Crystal; Space group; Case; Theory; Remark; Result
sodium lutetium oxide NaLuO2; R-3m; gap: HSE06, wavelength: 589, thickness: 500; r2SCAN with independent particles and HSE06's gap, where absorption reaches 1 per μm; -; photon energy at which the absorption coefficient reaches 1 μm⁻¹ 5.52 eV
ordered K0.5Na0.5AlSb4; Pmn21; temperature: 600, carriers: electrons, doping: 19; r2SCAN's bands with HSE06's correction to the gap (with spin-orbit coupling); -; computed band-gap energy (incl. SOC) 0.63 eV
Nd2Zr3O9; P-1; -; r2SCAN, harmonic; -; "r2SCAN wavenumber of the lowest Γ-point optical phonon (negative when imaginary) 75 cm^-1; highest Γ-point phonon frequency without LO-TO splitting (r2SCAN) 774 cm^-1; lowest phonon frequency at cell-doubling wave vectors from r2SCAN (negative values denote imaginary modes) 50 cm^-1; r2SCAN most negative phonon frequency (0 if no imaginary modes) 0 cm^-1; maximum phonon energy ħω_max (r²SCAN) 775 cm^-1; r2SCAN phonon frequency averaged over all modes 334 cm^-1"
SrLa4Pb2GeBi (1 1 0) surface; C2/m; -; DFT (r2SCAN); perhaps lowered by a distortion; surface energy γ 0.8 J/m²
Li2HfTiRhIrGeSi; R3m; -; r2SCANh; -; volume 14 A^3/atom
Zn3InPS3; R3m; -; r2SCAN+rVV10; -; E_form -0.8 eV atom⁻¹
cobalt chromium oxide Co3CrO6; R3; -; hybrid DFT (HSE06); -; computed energy gap 3.2 eV
LiGaAl3P3S2; Cmc21; -; r2SCANh; -; E_form -1.0 eV atom⁻¹